the reaction Al(Me-amd)* → Al* + Me-amd* on Ru(10-15), Me-amd: N,N'-dimethylacetamidinate by harmonic transition-state theory on r²SCAN+rVV10//rev-vdW-DF2 (remark: the same calculation in rev-vdW-DF2 missed its lab check on barriers) => log10 k<sub>fwd</sub> (s⁻¹) at 200 °C 9.6, log10 k<sub>fwd</sub> (s⁻¹) at 300 °C 10.3, log10 k<sub>fwd</sub> (s⁻¹) at 400 °C 10.7, log10 of the reverse rate coefficient in s⁻¹ per surface site at 300 °C, for unit coverages of the reacting species 6.7